LaNiGe2 (space group Cmcm)
functional: r2SCAN
formation energy from the elements: -0.8 eV per atom

Ga(NO₂)(NO₃)₄ (space group C2, no. 5)
functional: r2SCAN+rVV10
formation energy from the elements: -0.5 eV per atom

BaPbCl4 (space group P4/mmm)
functional: r2SCAN+rVV10
formation energy from the elements: -2.2 eV per atom

CaY₃Au₄ (space group R3̄m, no. 166)
functional: r2SCAN
formation energy from the elements: -0.9 eV per atom

Rb₂GeBr₆ (space group Fm3̄m, no. 225)
functional: r2SCAN+rVV10
formation energy from the elements: -1.3 eV per atom

NpPu₄O₁₀ (space group I4/m, no. 87)
functional: r2SCAN+U
formation energy from the elements: -3.6 eV per atom

Ca(N3)2·2H2O (space group P21/c)
functional: r2SCAN+rVV10
formation energy from the elements: -0.6 eV per atom

ordered Mg₀.₂₅Zn₀.₇₅Ni (space group P4/mmm, no. 123)
functional: r2SCAN
formation energy from the elements: -0.2 eV per atom

ZnMoF₅ (space group C2/c, no. 15)
functional: r2SCAN+U
formation energy from the elements: -2.6 eV per atom

Tl₂AgSrCl₅ (space group Cmc2₁, no. 36)
functional: r2SCAN+rVV10
formation energy from the elements: -1.6 eV per atom

Ru2AuAl3 (space group Cmmm)
functional: r2SCAN
formation energy from the elements: -0.7 eV per atom

TlSrUBr6 (space group P-31c)
functional: r2SCAN+U
formation energy from the elements: -1.8 eV per atom

Cu₃GeS₄ (space group Pmn2₁, no. 31)
functional: r2SCAN
formation energy from the elements: -0.4 eV per atom

La6RuGa2 (space group P-62m)
functional: r2SCAN
formation energy from the elements: -0.4 eV per atom

Sr₄Ga₂Bi₅ (space group P2/m, no. 10)
functional: r2SCAN+rVV10
formation energy from the elements: -0.7 eV per atom

Rh2NbSn (space group I4/mmm)
functional: r2SCAN
formation energy from the elements: -0.5 eV per atom